Computed values

Compound, Symmetry, Method, Result
C3 Sb3 Ti2 Zr4, #15, r²SCAN, 4d-projected local density of states at the Fermi level per eV per zirconium atom 0.60; 3d-projected local density of states at the Fermi level per eV per titanium atom 0.90; 2p-projected local density of states at the Fermi level per eV per carbon atom 0.084; 5s-projected local density of states at the Fermi level per eV per antimony atom 0.024; 5p-projected local density of states at the Fermi level per eV per antimony atom 0.54
Nb1 V1 W1, #129, r²SCAN, 4d-projected local density of states at the Fermi level per eV per niobium atom 0.80; 3d-projected local density of states at the Fermi level per eV per vanadium atom 1.31; 5d-projected local density of states at the Fermi level per eV per tungsten atom 0.68
Hg4 In3 Li4, #10, r²SCAN, 5d-projected local density of states at the Fermi level per eV per mercury atom 0.012; 5s-projected local density of states at the Fermi level per eV per indium atom 0.095; 5p-projected local density of states at the Fermi level per eV per indium atom 0.51
NpPt3, P63/mmc, r²SCAN, 6d-projected local density of states at the Fermi level per eV per neptunium atom 0.047; 5f-projected local density of states at the Fermi level per eV per neptunium atom 0.97; 5d-projected local density of states at the Fermi level per eV per platinum atom 0.073
As1 Ba2 N1 Ni1, #123, r²SCAN, 5d-projected local density of states at the Fermi level per eV per barium atom 0.12; 3d-projected local density of states at the Fermi level per eV per nickel atom 0.58; 4s-projected local density of states at the Fermi level per eV per arsenic atom 0.009; 4p-projected local density of states at the Fermi level per eV per arsenic atom 0.33; 2p-projected local density of states at the Fermi level per eV per nitrogen atom 0.36
Sc2MgRh, Fm-3m, r²SCAN, 3d-projected local density of states at the Fermi level per eV per scandium atom 0.83; 4d-projected local density of states at the Fermi level per eV per rhodium atom 0.34
Ag1 Sb1, #63, r2SCAN+rVV10, 4d-projected local density of states at the Fermi level per eV per silver atom 0.057; 5s-projected local density of states at the Fermi level per eV per antimony atom 0.048; 5p-projected local density of states at the Fermi level per eV per antimony atom 0.52
In2 N1 Ni6, #123, r²SCAN, 3d-projected local density of states at the Fermi level per eV per nickel atom 0.85; 5s-projected local density of states at the Fermi level per eV per indium atom 0.059; 5p-projected local density of states at the Fermi level per eV per indium atom 0.17; 2p-projected local density of states at the Fermi level per eV per nitrogen atom 0.43